Computed values

Crystal; Case; Method; Remark; Zinc 2p core-level binding energy minus its mean value in the film without defects [eV]
amorphous InGaZnO4 of low density (4.75 g/cm³); "Zn atom (neighbours O at 1.86, 1.89 and 1.90 Å; nearest metal Ga at 2.96 Å), defect-free, quenched sample 2"; LAK ΔSCF on r2SCAN geometries; "not checked against measurements; a learned potential made the glass"; 0.75